| Formula | Symmetry | Method | E_mix (ref. SiC and GeC, both P63mc) [meV per atom] |
|---|---|---|---|
| SiGe3C4 | Cm | PET-OMat-S (machine-learned potential) | 9.836 |
| monoclinic ordered Si0.75Ge0.25C | Cm | HSE06 hybrid DFT | 10.76 |